DFT results

r2SCAN meta-GGA gives Ta₂Nb₂Pd [I4/mmm] a 5d orbital population per Ta atom (occupied states) of 3.8, a tantalum 5d band centre (filled states only, Fermi level at zero) of -2.34 eV, a 4d orbital population per Nb atom (occupied states) of 4.3, a niobium 4d band centre (filled states only, Fermi level at zero) of -1.97 eV, a 4d orbital population per Pd atom (occupied states) of 9.1 and a palladium 4d band centre (filled states only, Fermi level at zero) of -4.26 eV.
r2SCAN meta-GGA predicts that Ca₃AlN₃ [Cmcm] has an atomic volume of 16 A^3/atom.
r2SCAN meta-GGA predicts that Fe₂Si [P4/mmm] has a reflectivity (450 nm) of 51 %, a reflectivity (550 nm) of 52 %, a reflectivity (633 nm) of 54 % and a reflectivity (650 nm) of 54 %.
r²SCAN+rVV10 predicts that C₂₈H₃₀O₂S₂ [P1̄] has a m* of holes at 23° from the normal to (100) of 1.1 m0 and a hole effective mass at 6° from [110] of 2.8 m0.
r2SCAN meta-GGA gives TaNi₃ [P2₁/m] a bare intraband plasma frequency ħω_p of 2.76 eV, a lowest unscreened intraband plasma energy over electric-field directions of 2.14 eV, a first (lowest) plasmon energy of 16.12 eV, a solar absorptance α_s (opaque) of 43 %, a daylight transmittance of a 10 nm film of 14 % and a spectral extent of optical hyperbolicity of 0.00 eV.
r2SCAN meta-GGA predicts that CaAg5In7 [Imm2] has an avg. Bader charge (Ca) of 1.38 e, an avg. Bader charge (Ag) of -0.34 e and an avg. Bader charge (In) of 0.04 e.
r2SCAN meta-GGA gives CaNi2Al3 [P6/mmm] an ε″ (interband, 3 eV) of 14 and an ε″ (interband, 5 eV) of 7.4.
HSE06 hybrid DFT gives kieserite-type MgSeO₄·H₂O [C2/c] a calculated VBM–CBM gap of 5.9 eV.